1. InAl4BSb6 (space group P3m1, trigonal): HSEsol+SOC (remark: doubtful: the k-points may have missed a band edge, or a crossing of bands) calculated smallest valence-to-conduction band gap at the same k-point 0.490 eV
2. AsS2 (space group C2/m, monoclinic): HSE06+D3(BJ) calculated smallest valence-to-conduction band gap at the same k-point 2.180 eV
3. In2Ga3As5 (space group I-4m2, tetragonal): PBEsol+D3 (remark: doubtful: the gap is so narrow that the bands may be crossed or inverted) calculated smallest valence-to-conduction band gap at the same k-point 0.034 eV [experimental value: Ga0.6In0.4As (alloy, F-43m): band gap = 0.9 eV (polycrystal, direct, n-type, extrapolated to 0 K, optical absorption)]
4. CaC2-type BaO2, -3% uniaxial strain along [100]: HSE06 calculated smallest valence-to-conduction band gap at the same k-point 3.885 eV